Computed values

Formula & Symmetry & Case & Functional & Remark & Result \\
\hline
InNbO4 (indium orthoniobate) & C2/c, monoclinic & - & AM05 & doubtful: it includes the strain energy of another functional's geometry & E_f -2.2 eV/atom \\
KNaPH & P3m1 & +3% uniaxial strain along [11-20] & AM05 & - & directionally averaged hole effective mass (harmonic mean) 1.147 m₀; energy difference ΔE with respect to the unstrained lattice 2.383 meV/atom; applied uniaxial stress (σ > 0 for tension) 1.037 GPa \\
C3CrTaW2 & R3m, rhombohedral & - & v2-sregTM & - & DOS near E_F (about ±0.2 eV) 0.550 states/eV per atom \\
BaSr2CdTe4 & P2/m & - & MACE-MPA-0 (machine-learned potential) & without LO-TO splitting & maximum zone-center phonon frequency (no LO-TO splitting) 140 1/cm \\